Q: What does r2SCAN give for a neutral C vacancy in Nb4SiC3 in P63/mmc?
A: The total magnetic moment change ΔM upon vacancy formation is 0.00 Bohr magnetons.

Task: estimate the r2SCAN result for the neutral V(N) defect in HfTi3N4 in No. 166.
Answer: total magnetic moment change ΔM upon vacancy formation 0.00 Bohr magnetons

Q: What does r2SCAN+rVV10 give for the neutral V(Cl) defect in Ba2Zr6BCl17 in No. 87?
A: The total magnetic moment change ΔM upon vacancy formation is 0.96 Bohr magnetons.

Task: estimate the r2SCAN result for a neutral O vacancy in AgReO4 in I41/a.
Answer: total magnetic moment change ΔM upon vacancy formation 0.00 Bohr magnetons

Q: What does r2SCAN+U give for a neutral O vacancy in monoclinic FeAsO4 in P21/c?
A: The total magnetic moment change ΔM upon vacancy formation is 0.00 Bohr magnetons.

Task: estimate the r2SCAN+rVV10 result for the neutral V(Sb) defect in YSbSe3 in No. 11.
Answer: total magnetic moment change ΔM upon vacancy formation 0.00 Bohr magnetons

Q: What does r2SCAN give for the neutral V(Mg) defect in Ag2MgGeO4 in No. 82?
A: The total magnetic moment change ΔM upon vacancy formation is 2 Bohr magnetons.

Task: estimate the r2SCAN result for the neutral V(Zn) defect in Cu4CdZnSn2S8 in No. 111.
Answer: total magnetic moment change ΔM upon vacancy formation 0.00 Bohr magnetons

Task: estimate the r2SCAN result for the neutral V(Co) defect in FeCoSi2 in No. 4.
Answer: total magnetic moment change ΔM upon vacancy formation -1.07 Bohr magnetons

Q: What does r2SCAN+U give for the neutral V(O) defect in ludwigite-type Ni5SnO4(BO3)2 in No. 62?
A: The total magnetic moment change ΔM upon vacancy formation is 0.00 Bohr magnetons.

Q: What does r2SCAN+rVV10 give for a neutral Te vacancy in MgCd2ZnTe4 in I-4?
A: The total magnetic moment change ΔM upon vacancy formation is 0.00 Bohr magnetons.

Task: estimate the r2SCAN+D4 result for the neutral V(Te) defect in BiCuTe2 in No. 62.
Answer: total magnetic moment change ΔM upon vacancy formation 0.00 Bohr magnetons

Task: estimate the r2SCAN result for the neutral V(B) defect in KMgBO3 in No. 198.
Answer: total magnetic moment change ΔM upon vacancy formation 1 Bohr magnetons

Q: What does r2SCAN give for a neutral O vacancy in NbO2F in Cc?
A: The total magnetic moment change ΔM upon vacancy formation is 0.00 Bohr magnetons.

Q: What does r2SCAN give for the neutral V(Al) defect in Y3Ag4Al4 in No. 71?
A: The total magnetic moment change ΔM upon vacancy formation is 0.00 Bohr magnetons.

Q: What does r2SCAN give for the neutral v(O) defect in Cd3V2O8 in No. 26?
A: The total magnetic moment change ΔM upon vacancy formation is 0.00 Bohr magnetons.

Task: estimate the r2SCAN result for the neutral V(Mn) defect in Mn2FeAl3 in No. 123.
Answer: total magnetic moment change ΔM upon vacancy formation -1.96 Bohr magnetons

Task: estimate the r2SCAN result for the neutral V(S) defect in PtSc6S4 in No. 63.
Answer: total magnetic moment change ΔM upon vacancy formation 0.00 Bohr magnetons

Task: estimate the r2SCANh result for the neutral V(N) defect in YZr5N4 in No. 12.
Answer: total magnetic moment change ΔM upon vacancy formation 0.00 Bohr magnetons

Q: What does r2SCAN give for the neutral V(Ag) defect in Ag2HgGeSeS3 in No. 8?
A: The total magnetic moment change ΔM upon vacancy formation is 0.00 Bohr magnetons.

Task: estimate the r2SCAN+rVV10 result for the neutral V(Ga) defect in Ga2SiSe in No. 122.
Answer: total magnetic moment change ΔM upon vacancy formation 0.00 Bohr magnetons

Q: What does r2SCAN give for the neutral V(N) defect in Ca4ZrN4 in No. 2 (remark: unsure)?
A: The total magnetic moment change ΔM upon vacancy formation is 0.00 Bohr magnetons.

Q: What does r2SCAN give for a neutral O vacancy in CsCu3O2 in P-3m1?
A: The total magnetic moment change ΔM upon vacancy formation is 0.00 Bohr magnetons.

Q: What does r2SCAN+rVV10 give for a neutral Sb vacancy in Sb8Se3S9 in P-1?
A: The total magnetic moment change ΔM upon vacancy formation is 1 Bohr magnetons.